Computed values

Mo2C (Pbcn), Co migration by the vacancy mechanism, on Mo's site, paired with a vacancy of Mo, axes a < c < b, rich limits set by the pure elements or spontaneous vacancies, ignoring other compounds by RPBE on r2SCAN geometries (remark: the same calculation in r2SCAN missed its lab check; a lower path may be missing; diffusion in real samples may be far faster) → activation energy of diffusion with equilibrium vacancies, Mo-rich 4.72 eV, activation energy of diffusion with equilibrium vacancies, C-rich 4.45 eV